Simulation summary

Task: estimate the optB86b-vdW result for beta-PbO.
Answer: calculated bandgap 2.02 eV
Measurements on it find a band gap of 2.7 eV (β-PbO massicot, orthorhombic).

Task: estimate the QSGW result for Pb2MgTeO6 (R3).
Answer: calculated bandgap 5.17 eV

Q: What does HSE06 hybrid DFT give for Cs3RbO2 (R-3m)?
A: The calculated bandgap is 1.67 eV.

Q: What does HSE06+D3 give for KCuF4 (Cmc21)?
A: The calculated bandgap is 3.57 eV.